Simulation summary

r2SCAN-D4/SMD//B3LYP-D4 run on aqueous cleavage of the Sn-O bond of Sn(OH)3-OSn(OH)3 (a cluster model of SnO2) by oxalic acid, microsolvated by 3 extra waters, 1 mol/L etchant, metal binds the entering ligand first (remark: this method missed its lab check; includes the metal's uptake of water; the metal may hold too few waters; forms with a further bridge, which can be much lower, were left out) finished: Gibbs energy of the reactant complex relative to the separated reactants (25 °C) = -55.1 kJ/mol, Gibbs energy of the first transition state relative to the separated reactants (Sn-O forms and H transfer, 25 °C) = -37.7 kJ/mol, Gibbs energy of the first intermediate relative to the separated reactants (with the bond whole and a new group other than water on the metal, 25 °C) = -89.4 kJ/mol, Gibbs energy of the second transition state relative to the separated reactants (H transfer, 25 °C) = -83.4 kJ/mol, Gibbs energy of the second intermediate relative to the separated reactants (with the bond whole and a new group other than water on the metal, 25 °C) = -81.8 kJ/mol, Gibbs energy of the third transition state relative to the separated reactants (Sn-O forms, 25 °C) = -77.6 kJ/mol
r2SCAN+rVV10 run on otherwise H-terminated Ge(110), band of the bend of GeH bonded to three Ge (4 modes per cell) at the reacting site after the step GeH4(g) → GeH3* + H* (at two bonded surface atoms (bare Ge and bare Ge)), slab model with a cell area of 1.4 nm² (remark: the product may have lower forms) finished: harmonic wavenumber (intensity-weighted mean) = 573 cm-1, harmonic wavenumber with D in place of H = 410 cm-1
r2SCAN+rVV10 run on H-terminated Si(001)-(2×1) stepped surface whose SB step edges are rebonded, reaction SiHCl3(g) + H* → SiHCl2* + HCl(g) (exchange with a surface group; the two bonds swap partners) at a surface Si atom that is rebonded to a step, 4.73 nm² simulation cell (remark: not checked against measurements) finished: activation barrier (from the adsorbed state) = 1.89 eV, transition-state energy (relative to the separated reactants) = 1.56 eV, reverse barrier (from the adsorbed products) = 1.22 eV, overall barrier (largest rise from any state to a later one, desorption included) = 1.89 eV
DD-RSH-CAM run on rutile SnO₂, Cu-for-Sn substitution (remark: less sure for a partly filled d or f shell; the host's gap may be too wide; this method missed its lab check) finished: transition level above valence band (+1/0) = 1.55 eV, transition level below conduction band (+1/0) = 2.60 eV, transition level above valence band (0/-1) = 2.01 eV, transition level below conduction band (0/-1) = 2.13 eV, transition level above valence band (-1/-2) = 2.82 eV, transition level below conduction band (-1/-2) = 1.32 eV
transition-state theory on r2SCAN+rVV10 run on bare Mo(110), reaction HCOOH → CHO2* + H* (by C-H scission), 1.12 nm² cell, gas at 10 Pa (remark: this method missed its lab check on sticking probabilities) finished: Arrhenius activation energy of the reaction from the adsorbed state (250 °C) = 0.30 eV, log10 of the prefactor of the reaction from the adsorbed state in s⁻¹ (250 °C) = 13.6, log10 of the rate constant of the reaction from the adsorbed state in s⁻¹ (250 °C) = 10.8, log10 of the reverse rate constant in s⁻¹ (250 °C) = 4.5, log10 of the reaction probability per collision (250 °C) = 0.0
PBE0-D3(BJ)/SMD//B3LYP-D4 run on reaction of HF with SiF₃–OSiH₃ (model compound for SiO₂) that cleaves the Si–O linkage in aqueous solution, 1 M etchant, 3 more waters treated explicitly, associative channel (remark: this method missed its lab check) finished: Gibbs energy barrier at 25 °C (largest rise from the reactants or any minimum reached first) = 37.6 kJ/mol, log10 of the Eyring rate per bond in s⁻¹ (25 °C, 1 mol/L of etchant) = 6.2
PW6B95-D3(BJ)//ωB97X-D3(BJ) run on the gas-phase reaction C6H5NH2 + cyclo[OSiH2OSiH2OSiH2] → C6H5NHSiH2OSiH2OSiH2OH, second reactant: a molecular model of a siloxane ring of three Si; surface modeled: silica (remark: not checked against measurements) finished: reaction enthalpy at 298 K = 6.2 kJ/mol
ωB97M-V//ωB97X-D3(BJ) run on gaseous RuFCl2, name: dichlorofluororuthenium finished: Ru 4d share of the orbital emptied by vertical ionization = 76 %, Cl 3p share of the orbital emptied by vertical ionization = 14 %, Ru 5s share of the orbital emptied by vertical ionization = 8 %, root-mean-square radius of the orbital emptied by vertical ionization = 1.3 Å
r2SCAN+rVV10 run on bare copper(111), reaction Hf(NMe2)4 → Hf(NMe2)3* + NMe2* (Hf(NMe2)4 = tetrakis(dimethylamido)hafnium) at a full inhibitor layer of pyrrole (bound by pyrrole → C4H4N* + ½ H2; 4.0 per nm²), 1.48 nm² periodic slab model (remark: the inhibitors move aside, over an unknown barrier) finished: reacting Hf-N distance at the transition state = 3.25 Å, reacting Hf-Cu distance at the transition state = 4.40 Å, reacting N-Cu distance at the transition state = 1.98 Å
LAK on r2SCAN geometries run on amorphous Ga-Zn-O with Ga:Zn = 1:1, O atom (bonded to 1 Ga and 3 Zn; 3.94 Å from the defect) at interstitial H (charge +1; as a hydroxyl; nearest metals Zn at 2.3 Å, Zn at 2.4 Å, Zn at 2.5 Å, Zn at 2.8 Å and Zn at 3.2 Å) (remark: such values missed their lab check; a learned potential made the glass) finished: quadrupole coupling C_Q of ¹⁷O = 1.83 MHz
transition-state theory on ωB97M-V//r2SCAN+rVV10 with a CCSD(T) cluster correction run on hydroxylated α-cristobalite SiO₂(101) with 4.9 single silanols per nm², etch step (*O)2(*S)SiF + HF(g) + HF(g) → (*O)(*S)SiF2 + *OH + HF(g) (HF breaking the Si-O back bond, with a second HF as the proton's relay; S in place of one of the site's O neighbours), in-plane supercell area: 1.63 nm2 (remark: r2SCAN+rVV10 missed its lab check on barriers; a higher saddle may lie on the way) finished: log10 of the rate constant of crossing the barrier in s⁻¹ (from the adsorbed state, 25 °C) = -18.4, log10 of the rate constant of crossing the barrier in s⁻¹ (from the adsorbed state, 250 °C) = -5.5, log10 of the rate constant of crossing the barrier in s⁻¹ (from the adsorbed state, 600 °C) = 1.3
HSE06 on r2SCAN geometries run on amorphous In-Zn oxide (In:Zn = 1:2), Zn atom (bonded to 3 O; 3.35 Å from the defect) at interstitial H (charge +1; as a hydroxyl; nearest metals Zn at 2.4 Å, Zn at 2.6 Å, Zn at 2.6 Å, In at 2.7 Å and In at 2.8 Å) (remark: such values missed their lab check; a learned potential made the glass) finished: quadrupole coupling C_Q of ⁶⁷Zn = 53.5 MHz
RPBE//rev-vdW-DF2 run on conversion of RhCl(CO)₂* + Al* to Rh(CO)₂* + AlCl* over RhAl(110) with a mixed Al–Rh termination (remark: this method puts whole depositions too far uphill) finished: reaction energy (each species adsorbed separately) = -1.91 eV
r²SCAN run on TiSi₂ [Cmcm, orthorhombic], glide by [100] on the (010) slip plane, cut between adjacent atomic planes with a spacing of 1.58 Å, lattice constants ordered as a < c < b finished: slip vector length = 3.527 Å
ωB97M-V/C-PCM//B3LYP-D4 run on hydrolytic cleavage of the titanium–oxygen bond of the TiO₂ model compound TiF₃-OTi(OH)₃ by H2O in an aqueous medium, model with 3 extra explicit waters, bond hydrolysis in pure water (remark: this method missed its lab check; the change with temperature is unreliable; the metal has fewer neighbors than in many solids, so may react far more easily than its film; the metal may hold too few waters; ωB97M-V's barriers on metals are below measured ones; forms with a further bridge, which can be much lower, were left out) finished: log10 of the Eyring rate per bond in s⁻¹ (80 °C, in pure water) = 3.2, log10 of the Eyring rate per bond in s⁻¹ (160 °C, in pure water) = 4.9
ωB97X-D3(BJ) run on intermediate minimum on the potential energy surface for the gas-phase ligand exchange ZrF₄ + AlI₃ → ZrF₃I + AlFI₂, off-pathway species, S = 0, with both reactant-side and product-side bonds finished: Zr-F distance (bond that the reaction breaks) = 2.24 Å, Zr-F Mayer bond order (bond that the reaction breaks) = 0.30, Al-I distance (bond that the reaction breaks) = 2.53 Å, Al-I Mayer bond order (bond that the reaction breaks) = 0.87, Zr-I distance (bond that the reaction forms) = 3.05 Å, Zr-I Mayer bond order (bond that the reaction forms) = 0.44
HSE06 on r2SCAN geometries run on amorphous In-Ga-O with In:Ga = 1:1, In atom (bonded to 5 O; 3.73 Å from the defect) at an O vacancy (charge 0; the missing O was bonded to 2 In and 1 Ga; nearest metals In at 1.6 Å, In at 1.8 Å, Ga at 2.2 Å, Ga at 3.6 Å and Ga at 3.7 Å) (remark: such values missed their lab check, which had only other elements; a learned potential made the glass) finished: quadrupole coupling C_Q of ¹¹⁵In = -370 MHz
harmonic transition-state theory on optB88-vdW//rev-vdW-DF2 run on cleavage of nitrogen from surface-bound CCN, with C2 and N both staying adsorbed, on TaSi₂(10-12) terminated by silicon (remark: the same calculation in rev-vdW-DF2 missed its lab check on barriers; the surface itself rearranges) finished: log10 of the forward rate constant in s⁻¹ (200 °C) = 0.9, log10 of the forward rate constant in s⁻¹ (300 °C) = 3.0, log10 of the forward rate constant in s⁻¹ (400 °C) = 4.5, log10 of the backward rate constant in s⁻¹ (300 °C, per site at unit coverages) = -0.5
r2SCAN + transition-state theory with a kT/h prefactor run on an N dangling bond (backed by two Si) near the interface of Si2N2O on Si(001), 0.9 Å into the amorphous Si2N2O from interface 1, total charge -1, reaction: N-H + H in a bond of the channel → bare N + H2 (remark: one path at one site in one model; the bonds that change differ from those named; not checked against measurements) finished: log10 of the zero-point-corrected forward rate per second (at 125 °C) = -3.3, log10 of the zero-point-corrected forward rate per second (at 400 °C) = 3.6, log10 of the zero-point-corrected reverse rate per second (at 125 °C) = 2.1, log10 of the zero-point-corrected reverse rate per second (at 400 °C) = 6.7
PBEsol run on Cl substituting for Co at the coincidence interface of Si-terminated CoSi2(111) with Ta-terminated WC-type TaN(0001), one solute atom per 0.86 nm², matched at 7:12 surface cells, rotated by 10.9°, TaN strained by -2.2% and -2.2% (remark: the same calculation in r2SCAN missed its lab check; an idealized interface, with no sites tried inside the TaN; the conductor would break within itself first) finished: Rice-Wang change in the work of separation per solute atom (negative if embrittling) (solute on the TaN fracture surface) = -4.21 eV
HSE06 run on monoclinic HfO2 [P21/c], interstitial B, net spin 0 μB at charge +3 and 1 μB at charge +2, in a metastable form at charge +2 (remark: one charge is never the lowest (negative U); from an extrapolated curve; such values missed their lab check) finished: relaxation energy (charge +2, from the geometry of charge +3) = 0.91 eV, Huang Rhys factor (charge +2, from the geometry of charge +3) = 28
scalar-relativistic r2SCAN run on isolated Br⁰–Te⁰ atom pair, lowest electronic state found, head-on collision, vs. center-of-mass energy (remark: not checked against measurements) finished: distance of closest approach (at 1 eV) = 1.967 Å, distance of closest approach (at 3 eV) = 1.884 Å, distance of closest approach (at 10 eV) = 1.714 Å, distance of closest approach (at 30 eV) = 1.490 Å, distance of closest approach (at 100 eV) = 1.194 Å, distance of closest approach (at 300 eV) = 0.929 Å
harmonic transition-state theory on r2SCAN+rVV10//rev-vdW-DF2 run on *MoO(OH)Cl₂ → *MoOCl₂ + *OH on the Si-terminated (110) facet of Mo₅Si₃ (remark: the same calculation in rev-vdW-DF2 missed its lab check on barriers; the barrier may be far too high, as the path may not begin at the reactant's lowest pose; no saddle, as the path falls straight to the products) finished: log10 of the backward rate constant in s⁻¹ (300 °C, per site at unit coverages) = 7.7
r2SCAN+rVV10//rev-vdW-DF2 run on the reaction Co(CH3)Cl* + H* → CoCl* + CH4* on Al/Co-terminated CoAl(110) (remark: the same calculation in rev-vdW-DF2 missed its lab check; the energy of spin polarization is rev-vdW-DF2's; the saddle is only one stage's, and another may be higher; DFT didn't follow the whole path; the slab's lower magnetic state isn't used) finished: activation barrier from the separately adsorbed reactants = 0.75 eV
optB88-vdW//r2SCAN+rVV10 run on W native oxide, modeled as a-WO₃ with 4.1 OH/nm², tris(acetylacetonato)ruthenium adsorbed, 1.46 nm² periodic slab model (remark: not checked against measurements; one patch of a glass that a learned potential made) finished: molecular adsorption energy (negative if bound) = -1.76 eV
HSE06 on r2SCAN geometries run on reduced-density amorphous InGaZnO₄ (ρ = 4.75 g cm⁻³), H atom (neighbours Zn at 1.74 Å (which has 3 O); nearest O at 2.33 and 2.54 Å) with the most spin in its sphere at interstitial H (charge 0; as H on metal; nearest metals Zn at 1.7 Å, In at 2.6 Å, In at 2.8 Å, In at 3.0 Å and Ga at 3.2 Å) (remark: a learned potential made the glass; the structure isn't a minimum in HSE06; this form is never the stable one in HSE06) finished: net s spin on the atom (in its PAW sphere) = 0.287 electrons
PBE0-D3(BJ)//ωB97X-D3(BJ) run on the product complex of the gas-phase ligand exchange HfF4 + Al(C2H5)3 → Hf(C2H5)F3 + Al(C2H5)2F, singlet (remark: not checked against measurements) finished: enthalpy at 298 K relative to the separated reactants = -132.7 kJ/mol
ωB97M-V//r2SCAN+rVV10 run on non-crystalline Si₃N₄ with 4.3 surface NH₂ and 4.3 surface NH per square nanometer, reaction N-H* + Hf(NMe2)4 → N-Hf(NMe2)3* + HNMe2 (Hf(NMe2)4 = tetrakis(dimethylamido)hafnium) at a full inhibitor layer of trichloro(propyl)silane (bound by Si(nPr)Cl3 + H* → SiC3H7Cl2* + HCl; 2.6 per nm²), 1.16 nm² periodic slab model (remark: not checked against measurements; its edge-sharing tetrahedra may be unusually reactive; one patch of a glass that a learned potential made; the slab has a lower form) finished: reaction energy (from the separated reactants to the adsorbed products) = 0.88 eV
a collision-limit estimate on CCSD(T)//PBE0-D3(BJ) run on gas-phase reaction SiH2I2 → SiHI2 + H (remark: not checked against measurements) finished: log10 of an upper bound on the high-pressure rate constant in s⁻¹ (200 °C) = -23.1, log10 of an upper bound on the high-pressure rate constant in s⁻¹ (300 °C) = -16.1, log10 of an upper bound on the high-pressure rate constant in s⁻¹ (400 °C) = -11.1
HSE06 run on zircon-type ZrSiO₄, vacancy on the O sublattice, charge-state-specific ground-state geometry (remark: not checked against measurements) finished: change in formation energy at a hydrostatic volume change of -1.5% (charge +2, Fermi level at the valence band top) = 44 meV, change in formation energy at a hydrostatic volume change of +1.5% (charge +2, Fermi level at the valence band top) = -55 meV, change in formation energy at -2% biaxial strain in the (001) plane (charge +2, Fermi level at the valence band top) = 58 meV, change in formation energy at +2% biaxial strain in the (001) plane (charge +2, Fermi level at the valence band top) = -90 meV, change in formation energy at -1% strain under uniaxial stress along [100] in the most favourable orientation (charge +2, Fermi level at the valence band top) = -67 meV, change in formation energy at +1% strain under uniaxial stress along [100] in the most favourable orientation (charge +2, Fermi level at the valence band top) = -114 meV
HSE06 ΔSCF on r2SCAN geometries run on diamond (C), complex of substitutional N and substitutional N, charge 0, atom: C with 4 C at 1.52 to 1.55 Å, 2.3 Å from the defect (remark: such values missed their lab check) finished: core-level C 1s binding-energy shift (relative to the perfect crystal) = -0.22 eV
B2GP-PLYP-D3(BJ)//ωB97X-D3(BJ) run on gaseous Mn(OH), name: hydroxomanganese (remark: the quintet is spin-contaminated, so the true gap may differ much) finished: electronic energy of the quintet relative to the septet = 0.44 eV